First-principles data

formula & symmetry & case & observed & functional & remark & result \\
\hline
CoNi$_{2}$Si$_{6}$ & I4/mmm & (100) facet, 5.7-Å-thick slab & - & PBE & doubtful: it includes the strain energy of another functional's geometry & E$_{surf}$ 1.56 J m-2 \\
BiSb3Te6 & - & neutral Sb-on-Te antisite (site 5 of 6) in a sheet, 20-atom cell, from the pure elements & - & PET-OMat-S (machine-learned potential) & - & E$_{form}$ 0.88 eV \\
Ta2GeTe & Imm2 & - & - & PET-OMat-S (machine-learned potential) & - & cell volume per atom 19.7 Å^3/atom \\
Ta$_{2}$NbWMo$_{2}$ & Cmm2 & (010) facet, 4.6-Å-thick slab & - & PET-OMat-S (machine-learned potential) & - & E$_{surf}$ 2.48 J m-2 \\
In$_{3}$GaO$_{6}$ & R3 & point defect Zn$_{\mathrm{In}}$ (site 3 of 3), 1-in-12 replacement & - & PBEsol & - & substitutional energy 2.50 eV \\
CoAl & P$\bar{6}$m2 & (11$\bar{2}$0) facet, 8.1-Å-thick slab & - & PBEsol & - & average distance from each atom to its closest neighbor 2.368 Å; film thickness (nucleus to nucleus) 6.991 Å; smallest interatomic separation 2.317 Å \\
Au$_{3}$Cu$_{5}$Sn$_{8}$ & P2/m & - & - & r2SCAN+rVV10 & - & electronic density of states near the Fermi level (within about 0.4 eV) 0.329 states/eV per atom \\
SnZnSe$_{2}$ & R3m & free-standing 2D crystal, 1L & - & LDA & - & formation energy from the elements -0.34 eV per atom \\
naumannite (Ag$_{2}$Se) & - & - & band gap = 0.15 eV (orthorhombic) & revPBE & - & calculated energy band gap 0.00 eV \\
Be$_{2}$YNbSi$_{2}$ & P$\bar{3}$m1 & point defect Be$_{\mathrm{Si}}^{0}$, +2% biaxial strain in the (0001) plane of the ordered structure, 24-atom supercell, referenced to the pure elements & - & PET-OMat-S (machine-learned potential) & - & E$_{form}$ 1.07 eV \\
Fe & - & (001) film, about 13 Å thick & - & PBEsol & - & calculated energy band gap 0.00 eV \\
hexagonal VB$_{2}$ & - & (11$\bar{2}$0) facet, 9.0-Å-thick slab & - & r²SCAN & - & electronic density of states near the Fermi level (within about 0.2 eV) 0.414 states/eV per atom \\